Q: What does RPBE on rescaled r2SCAN geometries give for the substitutional-interstitial Mn-H pair (Mn on the Cu site) in Cu [Fm-3m] (108-site supercell) (remark: not checked against measurements)?
A: The binding energy (of the most stable configuration found, positive if they attract) is 0.044 eV.